1. BVGe<sub>2</sub> in R3m, #160: r2SCAN+rVV10 (remark: not the ground state) computed electronic band gap 0.0 eV